Computed values

According to G0W0@ωB97X-D3(BJ)//ωB97X-D3(BJ), gaseous TiCl4(NH3) (name: amminetetrachlorotitanium) (remark: not checked against measurements) has an E_B of occupied level 13 (numbered from the HOMO, degenerate levels grouped) of 29.5 eV.
According to PBEsol (partly with r2SCAN force constants) + T-matrix and Boltzmann transport, the O vacancy in monoclinic ZrO2 (orientation average for 1×10²⁰ neutral defects per cm³ on 3-coordinated O sites) (remark: the same calculation in r2SCAN missed its lab check; the change in the bonds probably reaches beyond the atoms calculated; the host's anharmonic force constants fit less well than usual; a lower structure may have been missed; this charge state may not be the stable one) has a κ_L (300 K, boundary MFP 20 nm) of 4.78 W/m·K, a κ_L (300 K, boundary MFP 100 nm) of 6.84 W/m·K and a κ_L (300 K, boundary MFP 1000 nm) of 8.87 W/m·K.
According to HSE06 on r2SCAN geometries, an O atom (bonded to 2 In and 1 Zn; 2.95 Å from the defect) at an O vacancy with one H 4.0 Å away (charge -1; as H on metal; the missing O was bonded to 4 In; the metals nearest to the vacant site are In at 1.7 Å, In at 1.9 Å, In at 2.0 Å, Zn at 3.7 Å and Ga at 3.8 Å) in amorphous oxide with a metal composition of In:Ga:Zn = 4:1:1 (remark: such values missed their lab check; a learned potential made the glass; metals trap two of the electrons, and in HSE06 such forms are almost never as stable as charge +1) has a ¹⁷O quadrupole coupling C_Q (eQV_zz/h) of 4.05 MHz.
According to r2SCAN on HSE06 geometries, the Be(B)–Va(N) complex in h-BN (at the measured lattice, charge -1, spin 1/2, about C2v symmetry, nucleus: N with 3 B at 1.43 to 1.47 Å, 1.47 Å from the atom with the most spin, mean of 2 alike) (remark: in a test radical the isotropic part was over 25% off the all-electron value) has an isotropic hyperfine parameter A_iso of ¹⁴N of -2.13 MHz and a ¹⁴N anisotropic hyperfine constant b (A∥ = a + 2b) of 0.11 MHz.
According to ωB97X-D3(BJ), the pre-reactive complex for the protonolysis reaction ScBr3 + PH3 → Sc(PH2)Br2 + HBr in the gas phase (spin multiplicity 1) has an entropy relative to the separated reactants at 298 K and 1 bar of -138.8 J/(mol K) and a total Hirshfeld charge of the reactant 1 fragment of -0.30 e.
At the binary-encounter-Bethe (BEB) theory on G0W0 levels//ωB97X-D3(BJ) level, gaseous Hf(NMe2)3(OAc) (name: (acetato)tris(dimethylamido)hafnium) (remark: not checked against measurements) shows a total electron-impact ionization cross section at 8 eV of 0.0408 Å², a total electron-impact ionization cross section at 10 eV of 1.09 Å², a total electron-impact ionization cross section at 12 eV of 2.53 Å², a total electron-impact ionization cross section at 15 eV of 6.14 Å², a total electron-impact ionization cross section at 20 eV of 14.6 Å² and a total electron-impact ionization cross section at 30 eV of 26.8 Å².
At the DFT-r2SCAN level, an O atom (bonded to 3 Ga; 3.92 Å from the defect) at interstitial H (charge -1; as a hydroxyl; nearest metals Ga at 2.5 Å, Ga at 2.6 Å, Ga at 2.8 Å, Ga at 3.0 Å and Ga at 3.2 Å) in amorphous In-Ga mixed oxide with a molar In-to-Ga ratio of 1:5 (remark: not checked against measurements; a learned potential made the glass; metals trap two of the electrons, and in HSE06 such forms are almost never as stable as charge +1; includes a lasting rearrangement of the glass; without the cell's charged background, about 0.2 eV higher per unit of positive charge; with the core hole its sign may differ) shows an initial-state contribution to the O 1s binding energy shift from the average over O atoms in the defect-free film of 0.07 eV and an O 1s binding energy shift in the initial-state approximation, relative to the same atom without the defect of -0.34 eV.
According to PBEsol on HSE06 geometries, the C(O)–Ti(Hf) complex in ordered Hf0.5Zr0.5O2 (No. 7) (polar orthorhombic phase, Hf and Zr in alternate (001) planes, charge +1, spin 1/2, on the O site with 2 Hf and 1 Zr at a mean 2.11 Å, about C1 symmetry, nucleus: C with 1 O at 1.38 Å, 1 Ti at 2.02 Å, 1 Hf at 2.29 Å and 2 Zr at 2.59 to 2.94 Å, part of the defect and with the most spin) (remark: this charge is never the stable one) has an isotropic HFCC for ¹³C of 31.2 MHz, an axial component b of the carbon-13 hyperfine tensor (A∥ = a + 2b) of 47.9 MHz and an atomic spin population (Voronoi partitioning) of 0.540 electrons.
According to rev-vdW-DF2, the reaction NiCp2* → Ni(Cp)* + (Cp)* on Ni/Si-terminated NiSi(111) precovered with 5.2 Cl per nm² (in-plane cell area 1.54 nm²) (remark: the layer rearranges into a higher form than its reference, and a lower one may exist; the search may have missed a lower arrangement of the layer; DFT didn't follow the whole path) has a transition-state Ni–C bond length for the bond being broken of 2.20 Å, a modulus of the imaginary harmonic frequency of the transition structure on a rigid slab of 85 1/cm, a net Bader charge on the adsorbate in the activated complex of -0.54 e and a zero-point energy contribution to the forward activation barrier of -0.08 eV.
According to DFT-r2SCAN, Mo_Ge-doped rutile-type GeO2 (P42/mnm) at 6.25% Ge-site occupancy (2.2×10^21 cm^-3) (non-SOC calculation, ordered array of neutral impurities, host at its undoped r2SCAN lattice constants) (remark: not checked against measurements) has a computed mean energy of the lowest majority-spin Mo d gap level relative to the VBM of 1.04 eV, a computed bottom of the lowest majority-spin Mo d level in the gap (above the valence band edge) of 0.94 eV, a computed upper edge of the lowest majority-spin Mo d gap state, relative to the VBM of 1.12 eV, an occupation of the lowest Mo d gap level in the majority-spin channel of 100 % and a share on Mo of the lowest majority-spin Mo d level in the gap of 79 %.
At the DFT-HSE06 level, the N(O)–Va(Y) complex in cubic Y2O3 (No. 206) (charge 0, spin 1, on the Y site with 6 O at a mean 2.28 Å, about C1 symmetry, nucleus: O with 4 Y at 2.29 to 2.31 Å, 3.71 Å from the atom with the most spin) shows a ¹⁷O HFC principal value A_ii (lowest in magnitude) of -0.11 MHz, a ¹⁷O A-tensor eigenvalue of intermediate magnitude of -0.12 MHz, a largest-magnitude principal value of the ¹⁷O hyperfine tensor of -1.73 MHz and a core spin-polarisation contribution to A_iso(¹⁷O) of 0.26 MHz.
At the RPBE ΔSCF on r2SCAN+rVV10 geometries level, a surface Mo atom (bonded to 2 O and 10 Mo, and to N of the adsorbate; 1.0 Å below the adsorbate-free surface's top heavy atom) beside reacted Hf(NEtMe)4 (split into C9H24HfN3 (on Mo and O) and C3H8N (on Mo)) on Mo(110), with half a layer of O in threefold hollows (2×1) (coverage 0.55 per nm²) (remark: its lab check passed, but had no case like this; other products may be lower) shows a Mo 3d5/2 core-level binding energy relative to E_F (calibrated against one experimental peak) of 228.34 eV and a Mo 3d5/2 relative binding energy (substrate line set to zero) of 0.44 eV.
According to r2SCAN+rVV10, thulium-doped tetragonal ZrO2 (space group P42/nmc) with Tm on 6.25% of its cation sites and compensating vacancies on 1.56% of its O sites (zero pressure, one Zr30Tm2O63 SQS) (remark: not checked against measurements) has a shortest pseudocubic lattice parameter of 5.094 Å, a middle pseudocubic lattice parameter of 5.099 Å and a longest cell edge in the pseudocubic setting of 5.179 Å.
According to HISS, a substitutional fluorine impurity (F_O) in an amorphous oxide of In and Zn in the atomic ratio 2:1 (on O site, pre-defect bond distances 1.98 Å to Zn and 2.12/2.12/2.59 Å to In) (remark: a learned potential made the glass; not checked against measurements; one site in one model) has a Fermi level, counted upwards from the conduction band minimum, at which the ion takes two electrons and parts into a neutral O vacancy and a distant ion (charge +1) of 1.14 eV.
According to harmonic transition-state theory on optB88-vdW//rev-vdW-DF2, the dissociation of adsorbed SiH3Cl into adsorbed SiH2Cl and H on CH2CHCH2-precovered Co/Si-terminated CoSi(100) (3.4 CH2CHCH2/nm²) (in-plane cell area 1.17 nm²) (remark: the same calculation in rev-vdW-DF2 missed its lab check on clean surfaces' barriers; the layer rearranges into a higher form than its reference, and a lower one may exist) has a 300 °C reverse rate constant per site at unit coverages, log10(k/s⁻¹) of 8.5 and a log10 of the probability of reaction per impinging gas molecule at 300 °C, provided the layer does not block it of 0.0.
According to PBEsol + non-self-consistent spin-orbit coupling on rescaled r2SCAN geometries, a free-standing 1.18 nm thick (001) film of W2N (I41/amd) (18 atomic layers, both faces W-terminated and cut 0.14 Å above the next N layer) has a N(E_F) of 0.646 states/(eV atom).
At the LAK with a full core hole on r2SCAN geometries level, an O atom (of a hydroxyl; neighbours Ga at 1.89 Å (which has 4 O), In at 2.16 Å (5 O), In at 2.61 Å (6 O); H at 1.040 Å; 1.04 Å from the defect) at interstitial H (charge +1; as a hydroxyl; nearest metals Ga at 2.4 Å, Ga at 2.7 Å, In at 2.8 Å, In at 2.8 Å and In at 2.8 Å) in amorphous In-Ga mixed oxide with a molar In-to-Ga ratio of 1:1 (broadened by 1 eV, energy scale aligned to the experimental peak of ZnO) (remark: such values missed their lab check; a learned potential made the glass) shows an oxygen K-edge XAS onset (0.25 Mb cross-section threshold) of 533.40 eV, a centre of gravity of the oxygen K-edge X-ray absorption spectrum over 528–548 eV of 539.75 eV, an energy position of peak 1 of 2 in the O K-edge X-ray absorption near-edge structure of 534.6 eV and an energy of the 2nd of 2 peaks in the O K-edge XANES of 540.5 eV.
At the DFT-HSE06 level, a Zn atom (bonded to 5 O at 1.89 to 2.25 Å; 3.0 Å from the defect's centre; 1.1 Å into the amorphous In3GaZn2O8 from the interface) at an O vacancy with added NH (charge +6; 0.7 Å into the amorphous In3GaZn2O8 from the interface) in a stack of a-HfO2/a-In3GaZn2O8 stack (remark: one small model of the interface; includes a wider rearrangement of the stack; atoms move off their sites; the passivant doesn't stay bonded at the defect; a lower structure may be missing) shows a ground-state intrinsic atomic orbital charge q_IAO of Zn of 1.52 e.
At the DD-r2SCAN level, Fe on Ti's site in rutile TiO2 (P42/mnm) (net spin 5 μB at charge -1 and 4 μB at charge -2) (remark: depends on the cell's size) shows a charge-state transition level (2-/-) referenced to the VBM of 2.77 eV and a charge-state transition level (2-/-) under the CBM of 0.70 eV.
At the RPBE ΔSCF on r2SCAN+rVV10 geometries level, a C atom (in C2H5N; bonded to 2 H and N, and to 2 W of the surface) of the adsorbed product of the step NMe2* → MeN=CH2* + H* (earlier: NMe2 is adsorbed alone) on W(110) (clean surface) (surface coverage 0.88 nm⁻²) (remark: not checked against measurements; the product may have lower forms) shows a core-level C 1s binding-energy shift (relative to C bonded to 3 H and N in gaseous HNMe2, after adding the adsorbate-free surface's work function) of -1.51 eV.
According to HSE06 ΔSCF on r2SCAN+rVV10 geometries, an O atom (in C2CoNO3; bonded to C; one of 2 alike) of the adsorbed product of the step Co(CO)3(NO) → Co(CO)2(NO)* + CO on NH2/NH-terminated β-Si3N4(0001) with 6.0 NH2 nm⁻² and 6.0 NH nm⁻² (surface coverage 0.67 nm⁻²) (remark: not checked against measurements; the product may have lower forms; less sure, as electrons probably drifted into a level that the hole pulls down) has a chemical shift ΔE_b of the oxygen 1s binding energy relative to oxygen bonded to carbon in Co(CO)3(NO) vapour of -2.68 eV.
According to DFT-r2SCAN, Zn2SnO4 (P4122) doped with Sb on 3.12% of the Zn sites (7.7×10²⁰ cm⁻³) (periodic array of neutral dopants, site beside 4 O, at the undoped r2SCAN lattice, a competing form, moved to the site beside 6 O, site symmetry 2) (remark: not checked against measurements) has a ΔE vs. the preferred site-symmetry-2 configuration of 0.40 eV, an average first-shell distance around antimony of 2.264 Å, a minimum nearest-neighbour distance of Sb of 2.115 Å, a max. Sb NN distance of 2.422 Å and a Sb off-centering distance of 0.07 Å.
According to ωB97M-V//ωB97X-D3(BJ), the ligand redistribution BHBr2(g) + AlH3(g) → BH2Br(g) + AlH2Br(g) (remark: not checked against measurements) has a ΔH of reaction at 298 K of -85.2 kJ mol⁻¹, a molar Gibbs energy change on reaction at 100 °C and a pressure of 1 bar of -89.7 kJ mol⁻¹, a molar Gibbs energy change on reaction at 200 °C and a pressure of 1 bar of -90.9 kJ mol⁻¹, a molar Gibbs energy change on reaction at 300 °C and a pressure of 1 bar of -92.1 kJ mol⁻¹ and a molar Gibbs energy change on reaction at 400 °C and a pressure of 1 bar of -93.3 kJ mol⁻¹.
According to r2SCAN+rVV10, ZrO2:Zn (Pca2₁, 3.12% cation-site substitution, 1.56% of O sites vacant for charge balance) ((001) epitaxial film, biaxial strain of -2%, alloy modelled by one Zr31ZnO63 SQS, spatially uniform switching by oxygen transit through the metal planes, via Pbcm) has an average displacement of the anions with respect to the cations of 0.685 Å and an average effective charge carried by an anion during switching of -1.94 e.
According to PBEsol on HSE06 geometries, the Hf(Al)–Hf(Al) complex in alpha-Al2O3 (No. 167) (charge 0, spin 1, about Ci symmetry, nucleus: Al with 6 O at 1.84 to 1.99 Å, 3.27 Å from the atom with the most spin, mean of 2 alike) (remark: the ground state is unsure) has an e²qQ/h of ²⁷Al of -2.85 MHz and an atomic spin population (Voronoi partitioning) of 0.006 electrons.
According to r2SCAN+rVV10, the reaction Nb-O + NH3 → Nb-NH2 + H-O of one molecule with one Nb-O bond in a-Nb2O5 (attack on the Nb of an NbO5 unit at one 3.39 Å bond chosen for a low saddle point, leaving O shared by 2 Nb at 113° and 134° to that bond) (remark: barely checked against measurements; a learned potential made the glass; other bonds change too; probably about 0.2 eV too low, to judge by coupled cluster on molecules; the search is unsure in glasses with a metal; includes the molecule's move from another atom, where it may react more easily; the attacked bond doesn't fully break) has a reaction barrier measured from the molecule's most stable state beside the bond of 0.98 eV.
According to DFT-r2SCAN, wurtzite AlN alloyed with Ga and Gd at 4.17% and 4.17% of the cation sites, respectively (zero stress, one Al44Ga2Gd2N48 SQS supercell, coherent switching path through the planar layered-hexagonal structure) (remark: the same calculation in r2SCAN+rVV10 missed its lab check; real films switch at far lower fields) has an intrinsic coercive field for forward switching, from the steepest slope of the energy path of 32.8 MV/cm and an intrinsic E_c from the steepest slope of the path (backward) of 33.0 MV/cm.
At the HSE06 ΔSCF on r2SCAN+rVV10 geometries level, a surface O atom (bonded to 2 Ga, and to Ga of the adsorbate; 1.8 Å below the adsorbate-free surface's top heavy atom) beside the adsorbed product of the step O-GaEt2* + N2O → O-GaEt(OEt)* + N2 (earlier: GaEt3 binds at O-H and loses Et as C2H6) on hydroxylated β-Ga2O3(010) surface with 5.8 terminal and 5.8 bridging OH groups per nm² (surface coverage 0.73 nm⁻²) (remark: its lab check passed, but had no case like this; the product may have lower forms) shows an O 1s binding energy (referenced to the vacuum level of the adsorbate-free surface, calibrated to one measured line) of 536.21 eV and an O 1s relative binding energy (substrate line set to zero) of 0.46 eV.
According to LAK on r2SCAN geometries, an O atom (neighbours Zn at 1.96 Å (which has 4 O), Zn at 1.97 Å (3 O), Zn at 2.06 Å (5 O), In at 2.18 Å (4 O); 2.49 Å from the defect) at an O vacancy holding one H (charge -1; as H on metal; the missing O was bonded to 1 In and 3 Zn; nearest metals In at 1.7 Å, Zn at 1.9 Å, Zn at 2.0 Å, Zn at 2.2 Å and Zn at 3.1 Å) in amorphous In-Zn oxide (In:Zn = 1:3) (remark: such values missed their lab check; a learned potential made the glass; it may ionize in a larger cell; metals trap two of the electrons, and in HSE06 such forms are almost never as stable as charge +1) has a ¹⁷O quadrupole coupling C_Q (eQV_zz/h) of 2.75 MHz and an asymmetry parameter η of the electric field gradient tensor of 0.65.
According to HISS, Ga replacing Hf near the interface of an amorphous HfO2 layer on amorphous InGa3Zn2O8 (6.1 Å from interface 1 in a-HfO2, coordinated by 7 O) (remark: one site in one model; includes a wider rearrangement of the stack; involves a charge at which the stack's own anions bond to each other; the same calculation in HSE06 missed its lab check) has a Fermi level above the amorphous InGa3Zn2O8 VBM at which charge states +2 and +1 have equal formation energy of 1.91 eV and a Fermi level above the amorphous InGa3Zn2O8 VBM at which charge states +1 and -1 have equal formation energy of 2.34 eV.
At the rev-vdW-DF2//r2SCAN+rVV10 level, the reaction GeCl2(g) + H* → GeHCl2* (insertion in a surface bond) at a surface Ge atom on H-covered Ge(001)-2×1 (A = 2.56 nm² per surface cell) (remark: not checked against measurements) shows a surface reaction barrier from the adsorbed reactant, E_act of 1.17 eV, a transition-state energy relative to the separated reactants of 0.54 eV, a reverse barrier of 1.37 eV and an overall energy barrier (largest rise from any state to a later one) of 1.17 eV.
At the transition-state theory with Eckart tunneling on r2SCAN-D4//ωB97X-D3(BJ) level, the gas-phase abstraction TaH3Cp2 + CH3 → TaH2Cp2 + CH4 (remark: not checked against measurements; strong spin-orbit coupling is left out) shows a base-10 logarithm of the limiting high-pressure rate constant k_∞ in cm³ molecule⁻¹ s⁻¹ at 100 °C of -13.1, a base-10 logarithm of the limiting high-pressure rate constant k_∞ in cm³ molecule⁻¹ s⁻¹ at 200 °C of -13.0, a base-10 logarithm of the limiting high-pressure rate constant k_∞ in cm³ molecule⁻¹ s⁻¹ at 300 °C of -12.9 and a base-10 logarithm of the limiting high-pressure rate constant k_∞ in cm³ molecule⁻¹ s⁻¹ at 400 °C of -12.8.